## Au2CuSn in No. 225
r2SCAN+rVV10 results
ΔEf: 0.04 eV per atom

## Al2B2Cu2Ni in No. 65
SevenNet-l3i5 (machine-learned potential) results
ΔEf: -0.13 eV per atom

## Pd2Ge in P63/mmc
vdW-DF-C09 results
remark: doubtful: it includes the strain energy of another functional's geometry
ΔEf: -0.39 eV per atom

## Nb2PbTi in No. 131
hybrid DFT (HSE06) results
ΔEf: -0.05 eV per atom

## C4H6N2S2Si in No. 59
r2SCAN+D3(BJ) results
ΔEf: -0.19 eV per atom

## AuBa2P3Pd4 in No. 115
DFT (PBEsol) results
ΔEf: -0.70 eV per atom

## Ag2KO4P in No. 121
RPA@r2SCAN results
ΔEf: -1.63 eV per atom

## As2BiPd2Sb in No. 4
optPBE-vdW results
ΔEf: -0.23 eV per atom